Computed values

Compound; Symmetry; Functional; Maximum spin magnetic moment on a single atom [μB]
vanadium monotelluride (VTe); Cmcm; PBEsol+U; 2.468